First-principles data

When the etch step (*Si)GeBr3 → *SiBr + GeBr2(g) (GeBr2 leaving) on Si(111) with one H bonded to every outermost Si atom (1.15 nm² cell) is calculated with transition-state theory on HSE06-D3(BJ)//r2SCAN+rVV10 (remark: r2SCAN+rVV10 missed its lab check on barriers), the log10 of the first-order rate constant k (s⁻¹) for crossing the barrier at 25 °C is -6.6, the log10 of the first-order rate constant k (s⁻¹) for crossing the barrier at 250 °C is 1.7 and the log10 of the first-order rate constant k (s⁻¹) for crossing the barrier at 600 °C is 6.2. When the reaction O-H* + (O)2SiHCl* → (O)3SiH* + HCl (later ligand exchange; following O-H* + SiHCl3 → O-SiHCl2* + HCl and then O-H* + O-SiHCl2* → (O)2SiHCl* + HCl; the grafted Si is bonded to two O of the surface) on amorphous SiO2 with 4.1 OH per nm² (1.45 nm² cell) is calculated with transition-state theory on HSE06-D3(BJ)//r2SCAN+rVV10 (remark: r2SCAN+rVV10 missed its lab check on barriers; may be largely strain; one patch of a glass that a learned potential made), the base-10 logarithm of the barrier-crossing rate constant in s⁻¹ at 100 °C is -16.0, the base-10 logarithm of the barrier-crossing rate constant in s⁻¹ at 200 °C is -10.0, the base-10 logarithm of the barrier-crossing rate constant in s⁻¹ at 300 °C is -6.1 and the base-10 logarithm of the barrier-crossing rate constant in s⁻¹ at 400 °C is -3.3. When the reaction H* + H* → H2(g) (recombinative desorption) at neighbouring atoms of two dimers in one row (Si-H and Si-H) on H-terminated Si(001)-(2×1) with one subsurface Ga atom directly below the reaction site (2.36 nm² cell) is calculated with transition-state theory on HSE06-D3(BJ)//r2SCAN+rVV10 (remark: r2SCAN+rVV10 missed its lab check on barriers; its electronic state is in doubt), the base-10 logarithm of the barrier-crossing rate constant in s⁻¹ at 400 °C is -0.2, the base-10 logarithm of the barrier-crossing rate constant in s⁻¹ at 600 °C is 2.8, the base-10 logarithm of the barrier-crossing rate constant in s⁻¹ at 800 °C is 4.8 and the base-10 logarithm of the barrier-crossing rate constant in s⁻¹ at 1000 °C is 6.1. We ran transition-state theory on rev-vdW-DF2//r2SCAN+rVV10 on the reaction Si2H6(g) → Si2H5* + H* (dissociative adsorption; Si2H5 goes to the Ge atom and H to the Si atom) at the two atoms of one dimer (bare Si and bare Ge) on clean Si0.75Ge0.25(001)-2×1, strained to the lattice of Si (−1.0%) (2.36 nm² cell) (remark: r2SCAN+rVV10 missed its lab check on barriers; one random arrangement of the alloy) and found that its log10 of the surface reaction rate constant in s⁻¹, starting from the adsorbed state, at 800 °C is 9.9 and its log10 of the surface reaction rate constant in s⁻¹, starting from the adsorbed state, at 1000 °C is 10.2. We ran transition-state theory on HSE06-D3(BJ)//r2SCAN+rVV10 on the reaction SiH2(g) + H* → SiH3* (insertion in a surface bond) at a surface Si atom at a step's edge on vicinal 4H-SiC(000-1) surface with bilayer steps and H termination (2.62 nm² cell) (remark: not checked against measurements) and found that its log10 of the surface reaction rate constant in s⁻¹, starting from the adsorbed state, at 1100 °C is 11.8, its log10 of the surface reaction rate constant in s⁻¹, starting from the adsorbed state, at 1350 °C is 11.9 and its log10 of the surface reaction rate constant in s⁻¹, starting from the adsorbed state, at 1600 °C is 12.0. When the reaction H* + H* → H2(g) (recombinative desorption) at two neighbouring top atoms (Ge-H and Ge-H) on Ge(111) surface covered with adsorbed hydrogen (1.25 nm² cell) is calculated with transition-state theory on HSE06-D3(BJ)//r2SCAN+rVV10 (remark: r2SCAN+rVV10 missed its lab check on barriers), the base-10 logarithm of the barrier-crossing rate constant in s⁻¹ at 300 °C is -2.5, the base-10 logarithm of the barrier-crossing rate constant in s⁻¹ at 400 °C is -0.2 and the base-10 logarithm of the barrier-crossing rate constant in s⁻¹ at 500 °C is 1.6. When the etch step (*N)2(*NH)SiF + HF(g) + H2O(g) → (*N)2SiF2···*NH2 + H2O(g) (HF adding across the Si-N back bond (to *NH), with H2O as the proton's relay) on β-Si3N4(0001) slab capped with 6.0 OH/nm² and 6.0 NH/nm² (1.50 nm² cell) is calculated with transition-state theory on RPBE//r2SCAN+rVV10 (remark: r2SCAN+rVV10 missed its lab check on barriers; a higher saddle may lie on the way; a lower path may exist; the surface is metastable, as it has a lower form), the log10 k (k in s⁻¹, reaction from the adsorbed state, 25 °C) is -28.8, the log10 k (k in s⁻¹, reaction from the adsorbed state, 250 °C) is -11.9 and the log10 k (k in s⁻¹, reaction from the adsorbed state, 600 °C) is -3.0. When the reaction SiH2* → Si* + H2(g) (elimination from an adsorbed fragment; the group's H leaves with one of its own H atoms) bridging neighbouring atoms of two dimers in one row (Ge and Ge) on Si(001)-(2×1) with its surface layer replaced by Ge, otherwise H-covered (2.36 nm² cell) is calculated with transition-state theory on r2SCAN+rVV10 (remark: not checked against measurements), the base-10 logarithm of the barrier-crossing rate constant in s⁻¹ at 400 °C is -0.7, the base-10 logarithm of the barrier-crossing rate constant in s⁻¹ at 600 °C is 2.6, the base-10 logarithm of the barrier-crossing rate constant in s⁻¹ at 800 °C is 4.7 and the base-10 logarithm of the barrier-crossing rate constant in s⁻¹ at 1000 °C is 6.1.